Relaxed structures from a DFT study of interstitial F at the perfect screw dislocation in GaAs (F-43m)

They can include metastable forms and reference structures, such as a clean host or a free molecule. Learned potentials proposed many of the starting structures, and made any amorphous part.

The defect in the dipole's cell (As288FGa288, charge -1), relaxed in r2SCAN:
577
Lattice="21.2493 -19.6576 2.0034 20.655 19.6576 -2.0062 0 0 16.0337" pbc="T T T"
Ga 30.105 10.236 -0.974
As 27.775 9.467 -0.757
Ga 13.84 6.892 -0.675
As 13.844 9.343 -0.742
As 25.466 6.181 -0.563
Ga 16.161 10.177 -0.596
Ga 23.126 10.26 -0.57
As 16.163 12.626 -0.559
Ga 25.431 13.557 -0.597
As 18.512 6.123 -0.502
Ga 20.824 6.961 -0.489
As 20.815 9.413 -0.534
As 23.117 12.716 -0.511
Ga 18.467 13.496 -0.477
Ga 18.541 3.672 -0.359
As 18.422 15.939 -0.293
Ga 20.721 16.771 -0.302
Ga 40.731 0.396 0.023
As 20.677 19.227 -0.042
Ga 5.791 0.483 0.108
Ga 29.995 0.553 0.307
As 25.698 -3.657 0.388
Ga 14.121 -2.953 0.381
As 5.687 2.922 0.384
Ga 35.977 3.616 0.428
Ga 28.015 -2.814 0.478
As 33.671 2.735 0.605
Ga 8.001 3.696 0.618
As 11.853 -3.879 0.692
As 8.007 6.161 0.733
As 30.404 -6.946 0.84
Ga 11.81 -6.295 0.771
Ga 31.285 6.96 0.902
As 10.333 9.399 0.984
As 31.289 9.417 0.98
As 9.459 -6.966 1.117
Ga 10.327 6.94 1.063
Ga 32.715 -6.145 1.206
As 28.94 6.255 1.216
Ga 12.663 10.175 1.213
As 32.688 -3.661 1.298
As 12.727 2.786 1.33
Ga 28.951 3.832 1.293
Ga 26.615 10.281 1.291
As 15.018 6.091 1.376
Ga 24.303 6.998 1.449
As 17.325 9.377 1.429
As 24.296 9.454 1.42
As 26.616 12.742 1.361
Ga 14.979 13.446 1.421
Ga 7.043 -2.767 1.523
Ga 15.031 3.635 1.521
As 21.992 6.154 1.526
Ga 17.333 6.924 1.478
Ga 19.642 10.209 1.469
As 19.633 12.655 1.509
Ga 21.936 13.513 1.518
As 4.747 -3.64 1.577
Ga 35.026 -2.941 1.59
As 26.662 2.906 1.578
As 10.711 -0.566 1.659
As 19.711 2.85 1.682
Ga 22.014 3.7 1.667
As 21.915 15.965 1.665
As 34.893 -0.487 1.918
Ga 12.945 0.371 1.917
Ga 26.606 0.436 1.897
As 17.503 -0.452 2.024
As 24.338 -0.398 1.982
Ga 2.29 0.435 1.997
Ga 19.796 0.404 1.97
Ga 37.22 0.392 1.979
As 6.957 -0.332 2.094
As 20.004 -16.809 2.294
Ga 22.306 -15.956 2.308
As 22.194 -3.692 2.287
Ga 17.569 -2.902 2.275
Ga 24.497 -2.838 2.325
As 22.281 -13.5 2.445
As 19.92 -6.987 2.441
Ga 22.23 -6.144 2.445
As 15.268 -3.75 2.403
As 37.16 2.83 2.385
Ga 4.531 3.731 2.406
Ga 17.623 -12.742 2.491
Ga 24.592 -12.662 2.517
As 17.617 -10.283 2.542
As 24.591 -10.204 2.546
Ga 19.931 -9.444 2.491
Ga 15.278 -6.203 2.538
As 15.305 -13.576 2.588
As 26.909 -6.905 2.605
As 29.271 -3.627 2.613
Ga 10.611 -2.912 2.611
Ga 26.904 -9.36 2.679
As 9.174 3.013 2.721
Ga 32.474 3.647 2.738
Ga 12.964 -9.473 2.758
As 12.968 -7.024 2.772
Ga 29.241 -6.095 2.786
As 32.473 6.112 2.833
Ga 30.026 0.605 2.911
Ga 30.11 10.251 3.037
Ga 9.073 0.609 3.066
As 11.522 6.109 3.137
As 33.915 -7.037 3.205
Ga 8.287 -6.098 3.186
Ga 11.523 3.643 3.229
As 30.127 3.012 3.251
Ga 13.842 6.921 3.337
Ga 27.781 7.011 3.275
As 13.833 9.379 3.269
As 27.783 9.466 3.268
As 8.315 -3.628 3.359
Ga 31.578 -2.936 3.392
As 25.467 6.188 3.448
Ga 16.153 10.202 3.414
Ga 23.12 10.254 3.441
Ga 25.425 13.55 3.406
As 18.505 6.112 3.505
Ga 20.817 6.957 3.52
As 20.808 9.411 3.478
As 16.146 12.654 3.453
As 23.113 12.708 3.498
Ga 18.481 13.457 3.528
As 36.207 -3.776 3.55
Ga 3.551 -2.835 3.639
As 16.218 2.811 3.586
Ga 25.489 3.733 3.566
As 23.185 2.888 3.689
Ga 18.53 3.658 3.651
As 18.504 15.884 3.676
Ga 20.762 16.774 3.715
Ga 38.49 -2.861 3.792
As 38.495 -0.392 3.89
As 27.905 -0.336 3.878
As 3.386 -0.396 3.989
As 20.959 -0.423 3.998
Ga 16.264 0.373 3.967
Ga 23.237 0.439 3.969
Ga 40.775 0.427 3.981
As 20.628 19.231 3.989
As 13.936 -0.481 4.068
Ga 5.65 0.438 4.075
Ga 33.878 0.38 4.063
As 23.48 -16.772 4.287
Ga 18.822 -15.999 4.331
As 18.736 -3.725 4.293
Ga 21.036 -2.872 4.263
As 31.652 -0.572 4.321
Ga 18.76 -6.179 4.44
As 25.69 -3.639 4.391
Ga 14.077 -2.925 4.388
Ga 27.996 -2.774 4.449
As 5.707 2.906 4.394
As 18.798 -13.54 4.474
As 25.76 -13.473 4.528
Ga 21.11 -12.697 4.457
As 21.103 -10.239 4.498
Ga 23.418 -9.399 4.534
As 16.451 -7.019 4.528
As 23.409 -6.941 4.474
Ga 35.987 3.637 4.469
Ga 14.144 -12.758 4.641
Ga 16.455 -9.474 4.564
Ga 25.725 -6.098 4.564
As 33.674 2.801 4.637
Ga 28.073 -12.653 4.698
As 14.143 -10.306 4.711
As 28.075 -10.201 4.705
As 11.744 -3.66 4.677
Ga 7.993 3.832 4.679
Ga 11.758 -6.145 4.772
As 7.983 6.252 4.756
Ga 30.401 -9.418 4.935
As 30.414 -6.964 4.851
Ga 31.282 6.942 4.906
As 10.33 9.405 4.993
As 31.286 9.403 4.983
As 9.45 -6.943 5.134
Ga 10.328 6.951 5.07
Ga 32.762 -6.261 5.197
As 28.961 6.163 5.237
As 32.879 -3.854 5.277
Ga 12.655 10.174 5.253
Ga 26.603 10.29 5.297
As 12.72 2.736 5.369
Ga 28.958 3.695 5.353
As 15.013 6.073 5.38
As 17.325 9.374 5.431
As 24.292 9.449 5.43
As 26.6 12.741 5.373
Ga 7.06 -2.81 5.5
Ga 15.028 3.61 5.537
As 21.987 6.155 5.534
Ga 17.329 6.918 5.484
Ga 24.297 6.993 5.46
Ga 19.641 10.213 5.487
As 19.632 12.663 5.538
Ga 14.962 13.393 5.479
Ga 21.94 13.519 5.527
As 4.748 -3.655 5.581
As 26.641 2.923 5.588
Ga 35.258 -2.895 5.658
Ga 9.039 0.556 5.672
As 19.71 2.85 5.687
Ga 22.014 3.703 5.67
As 21.926 15.974 5.691
F 37.359 -2.201 5.768
Ga 19.779 0.401 5.947
Ga 26.741 0.482 5.861
As 17.497 -0.46 5.971
As 6.832 -0.389 6.024
As 24.436 -0.381 5.987
As 35.101 -0.435 5.96
Ga 37.387 0.334 5.989
Ga 2.263 0.432 6.049
Ga 12.85 0.331 6.132
As 20.015 -16.79 6.3
Ga 22.313 -15.95 6.311
As 22.208 -3.682 6.303
Ga 17.56 -2.908 6.269
Ga 24.512 -2.824 6.341
As 15.261 -3.759 6.383
As 37.195 2.804 6.391
Ga 4.526 3.728 6.388
As 22.289 -13.496 6.451
Ga 17.628 -12.731 6.504
Ga 24.598 -12.659 6.526
Ga 19.935 -9.436 6.503
As 19.926 -6.98 6.455
Ga 15.275 -6.213 6.533
Ga 22.238 -6.137 6.457
As 15.313 -13.561 6.611
As 17.622 -10.274 6.556
As 24.589 -10.205 6.554
As 26.899 -6.927 6.607
As 29.228 -3.652 6.587
Ga 12.959 -9.48 6.732
Ga 26.907 -9.383 6.68
As 12.958 -7.025 6.719
As 9.169 2.87 6.653
Ga 29.22 -6.108 6.778
Ga 10.609 -3.014 6.824
Ga 32.435 3.644 6.779
As 32.458 6.11 6.85
As 31.639 -0.598 6.914
Ga 30.106 10.234 7.044
Ga 31.583 -3.032 7.139
As 10.696 -0.589 7.081
As 11.507 6.101 7.139
Ga 8.267 -6.106 7.207
Ga 11.478 3.641 7.205
Ga 27.773 7.019 7.25
As 33.892 -7.04 7.266
As 30.124 2.868 7.336
Ga 13.839 6.89 7.343
As 13.844 9.341 7.272
As 27.776 9.466 7.26
As 8.273 -3.649 7.4
Ga 16.164 10.168 7.431
Ga 23.125 10.261 7.45
Ga 25.43 13.558 7.423
As 18.512 6.122 7.514
As 25.466 6.181 7.454
Ga 20.824 6.962 7.533
As 20.814 9.415 7.491
As 16.167 12.614 7.472
As 23.116 12.717 7.51
Ga 18.464 13.509 7.542
Ga 38.413 -2.893 7.579
As 16.242 2.817 7.602
Ga 25.483 3.725 7.602
As 18.408 15.959 7.628
As 36.157 -3.849 7.723
Ga 3.566 -2.828 7.653
As 23.177 2.887 7.695
Ga 18.541 3.671 7.658
Ga 20.711 16.773 7.719
Ga 23.228 0.437 7.942
Ga 33.782 0.357 7.871
As 3.485 -0.382 8.001
As 20.932 -0.42 7.991
As 27.777 -0.391 7.966
As 38.446 -0.445 8.028
Ga 16.427 0.381 7.971
Ga 40.72 0.399 8.046
As 20.664 19.228 7.983
As 14.186 -0.503 8.056
Ga 5.785 0.483 8.127
As 23.472 -16.77 8.3
Ga 18.825 -15.984 8.341
As 18.721 -3.72 8.298
Ga 21.023 -2.868 8.266
Ga 29.987 0.549 8.315
Ga 18.75 -6.175 8.447
As 25.698 -3.656 8.403
Ga 14.122 -2.953 8.398
As 5.687 2.924 8.401
Ga 35.988 3.613 8.437
As 18.809 -13.531 8.482
As 25.762 -13.472 8.54
Ga 21.117 -12.693 8.464
As 21.107 -10.238 8.506
Ga 23.42 -9.4 8.544
As 16.438 -7.013 8.537
As 23.409 -6.946 8.485
Ga 28.016 -2.813 8.486
Ga 16.445 -9.47 8.574
Ga 25.724 -6.11 8.571
As 33.67 2.754 8.629
Ga 8.001 3.697 8.636
Ga 14.13 -12.744 8.654
Ga 28.068 -12.631 8.743
As 14.123 -10.28 8.72
As 28.074 -10.182 8.731
As 11.853 -3.88 8.708
As 8.008 6.163 8.75
Ga 11.81 -6.296 8.788
Ga 30.407 -9.409 8.947
As 30.4 -6.946 8.855
Ga 31.287 6.956 8.921
As 10.335 9.402 9
As 31.29 9.414 8.998
As 9.46 -6.968 9.134
Ga 10.329 6.942 9.08
Ga 32.71 -6.145 9.218
As 28.941 6.253 9.233
Ga 12.668 10.176 9.227
As 32.674 -3.661 9.321
As 12.727 2.785 9.348
Ga 28.953 3.83 9.31
Ga 26.617 10.279 9.308
As 15.019 6.09 9.394
As 24.298 9.453 9.437
As 26.618 12.741 9.378
Ga 7.043 -2.766 9.545
Ga 15.031 3.634 9.539
As 21.993 6.152 9.544
Ga 17.336 6.917 9.497
Ga 24.304 6.997 9.466
As 17.33 9.369 9.451
Ga 19.639 10.222 9.492
As 19.623 12.676 9.536
Ga 14.985 13.448 9.45
Ga 21.933 13.516 9.538
As 4.747 -3.64 9.603
As 26.663 2.905 9.596
Ga 35 -2.94 9.661
As 10.712 -0.566 9.675
As 19.712 2.849 9.699
Ga 22.015 3.698 9.684
As 21.896 15.968 9.69
As 34.885 -0.481 9.923
Ga 12.945 0.371 9.934
Ga 26.604 0.436 9.918
As 17.503 -0.452 10.041
As 24.336 -0.398 10
Ga 2.28 0.435 10.019
Ga 19.796 0.403 9.987
Ga 37.22 0.379 10.014
As 6.958 -0.331 10.11
As 20.007 -16.804 10.307
Ga 22.306 -15.953 10.324
As 22.194 -3.692 10.304
Ga 17.57 -2.903 10.291
Ga 24.496 -2.838 10.341
As 15.269 -3.75 10.419
As 37.162 2.82 10.405
Ga 4.53 3.73 10.423
As 22.283 -13.497 10.461
Ga 17.623 -12.741 10.508
Ga 24.593 -12.661 10.534
Ga 19.931 -9.443 10.509
As 19.92 -6.987 10.459
Ga 22.23 -6.144 10.462
As 15.307 -13.579 10.609
As 17.617 -10.282 10.56
As 24.591 -10.203 10.564
As 26.907 -6.905 10.623
Ga 15.279 -6.204 10.555
As 29.255 -3.628 10.633
Ga 10.612 -2.912 10.628
Ga 26.904 -9.36 10.696
As 9.175 3.015 10.738
Ga 12.965 -9.475 10.775
As 12.968 -7.025 10.789
Ga 29.239 -6.097 10.802
Ga 32.476 3.64 10.761
Ga 30.029 0.603 10.92
As 32.475 6.106 10.855
Ga 9.075 0.61 11.081
Ga 30.111 10.249 11.054
As 33.92 -7.031 11.218
Ga 8.289 -6.099 11.203
Ga 11.524 3.643 11.246
As 11.523 6.11 11.153
As 30.128 3.009 11.269
Ga 27.782 7.009 11.292
As 13.833 9.38 11.286
As 27.784 9.465 11.285
As 8.318 -3.628 11.377
Ga 31.552 -2.914 11.386
Ga 13.842 6.92 11.354
Ga 16.155 10.191 11.432
Ga 25.426 13.549 11.422
As 18.507 6.107 11.523
As 25.468 6.186 11.464
Ga 20.818 6.957 11.536
As 20.809 9.412 11.493
Ga 23.122 10.253 11.457
As 16.148 12.644 11.469
As 23.114 12.708 11.513
As 36.225 -3.756 11.617
As 16.219 2.81 11.603
Ga 25.49 3.732 11.583
Ga 18.46 13.487 11.552
Ga 38.538 -2.916 11.685
Ga 3.54 -2.835 11.662
As 23.186 2.886 11.706
Ga 18.531 3.654 11.668
As 18.423 15.94 11.696
Ga 20.725 16.785 11.731
As 27.908 -0.335 11.897
As 38.451 -0.46 11.957
As 3.387 -0.395 12.005
As 20.959 -0.424 12.016
Ga 16.264 0.372 11.984
Ga 23.237 0.437 11.987
Ga 40.743 0.396 12.011
As 20.635 19.237 12.006
As 13.937 -0.481 12.085
Ga 5.652 0.439 12.091
Ga 33.901 0.362 12.073
As 23.479 -16.772 12.303
Ga 18.822 -16.002 12.343
As 18.736 -3.726 12.31
Ga 21.036 -2.873 12.28
As 31.663 -0.568 12.337
As 25.683 -3.64 12.41
Ga 14.078 -2.925 12.405
As 5.708 2.908 12.411
As 18.798 -13.543 12.491
As 25.76 -13.473 12.545
Ga 21.109 -12.699 12.474
As 21.102 -10.241 12.515
As 16.451 -7.02 12.545
As 23.408 -6.942 12.492
Ga 18.76 -6.18 12.457
Ga 27.985 -2.771 12.468
Ga 35.982 3.633 12.472
Ga 16.455 -9.475 12.581
Ga 23.416 -9.4 12.551
Ga 25.723 -6.099 12.582
Ga 14.144 -12.76 12.658
Ga 28.073 -12.653 12.716
As 14.143 -10.307 12.729
As 28.075 -10.201 12.722
As 11.746 -3.66 12.694
As 33.678 2.783 12.661
Ga 7.995 3.834 12.696
Ga 11.758 -6.145 12.789
As 7.987 6.256 12.773
As 30.411 -6.967 12.869
Ga 31.282 6.94 12.923
Ga 30.402 -9.42 12.953
As 10.339 9.414 13.011
As 31.287 9.402 13.001
Ga 10.333 6.957 13.087
As 9.451 -6.945 13.151
Ga 32.766 -6.295 13.218
As 32.804 -3.88 13.301
As 28.961 6.162 13.254
Ga 12.667 10.187 13.272
Ga 26.604 10.289 13.313
As 12.721 2.736 13.385
Ga 28.958 3.694 13.37
As 15.013 6.073 13.397
As 17.327 9.37 13.447
As 24.293 9.448 13.445
As 26.602 12.741 13.388
Ga 7.06 -2.81 13.515
As 21.988 6.153 13.548
Ga 17.33 6.914 13.501
Ga 24.298 6.992 13.475
Ga 19.64 10.218 13.497
As 19.631 12.673 13.544
Ga 14.986 13.446 13.476
Ga 21.941 13.519 13.54
As 4.748 -3.656 13.596
Ga 35.08 -2.96 13.628
As 26.641 2.922 13.606
Ga 15.029 3.61 13.554
Ga 9.042 0.557 13.687
As 19.711 2.849 13.705
Ga 22.014 3.701 13.686
As 21.913 15.974 13.694
Ga 26.744 0.482 13.88
As 17.497 -0.46 13.988
As 35.137 -0.507 13.957
As 6.836 -0.389 14.039
As 24.438 -0.381 14.005
Ga 19.779 0.4 13.964
Ga 37.383 0.369 14.025
Ga 12.851 0.331 14.148
Ga 2.273 0.435 14.063
As 20.003 -16.812 14.312
Ga 22.304 -15.963 14.326
As 22.206 -3.682 14.321
Ga 17.56 -2.908 14.286
As 15.261 -3.759 14.4
Ga 24.509 -2.824 14.361
As 37.192 2.809 14.404
Ga 4.526 3.728 14.405
As 22.284 -13.506 14.467
Ga 17.628 -12.735 14.52
Ga 24.594 -12.664 14.543
Ga 19.934 -9.438 14.521
As 19.925 -6.981 14.472
Ga 22.237 -6.138 14.474
As 15.313 -13.565 14.629
As 17.621 -10.276 14.573
As 24.587 -10.209 14.571
As 26.898 -6.929 14.624
Ga 15.275 -6.212 14.55
As 29.218 -3.653 14.606
Ga 12.959 -9.479 14.748
Ga 26.905 -9.386 14.698
As 12.958 -7.024 14.736
As 9.17 2.87 14.669
Ga 29.22 -6.111 14.799
Ga 10.61 -3.013 14.84
Ga 32.436 3.639 14.8
As 31.649 -0.594 14.931
As 32.458 6.107 14.867
As 10.697 -0.588 15.098
Ga 8.268 -6.106 15.223
Ga 31.559 -3.021 15.187
Ga 11.479 3.642 15.221
As 11.508 6.103 15.156
As 33.915 -7.021 15.289
Ga 27.773 7.02 15.266
As 8.274 -3.649 15.415
As 30.124 2.869 15.354
As 36.22 -3.76 15.633
As 16.242 2.817 15.619
Ga 25.483 3.726 15.619
Ga 38.528 -2.921 15.749
Ga 3.559 -2.828 15.662
As 23.176 2.887 15.712
Ga 33.808 0.319 15.889
As 38.451 -0.466 16.021
As 3.492 -0.383 16.014
As 20.932 -0.42 16.008
As 27.786 -0.392 15.982
Ga 16.427 0.382 15.988
Ga 23.228 0.437 15.959
As 14.186 -0.503 16.073
As 23.471 -16.77 16.316
As 18.72 -3.72 16.315
Ga 21.022 -2.868 16.284
Ga 18.834 -15.994 16.355
As 18.806 -13.539 16.498
Ga 21.115 -12.698 16.48
As 21.106 -10.242 16.523
As 23.409 -6.948 16.501
Ga 18.75 -6.175 16.464
As 25.762 -13.473 16.556
Ga 16.445 -9.47 16.59
Ga 23.418 -9.403 16.561
As 16.438 -7.013 16.554
Ga 25.724 -6.111 16.589
Ga 14.128 -12.742 16.669
As 14.122 -10.279 16.736
As 28.075 -10.182 16.748
Ga 28.069 -12.631 16.759
Ga 30.409 -9.409 16.965
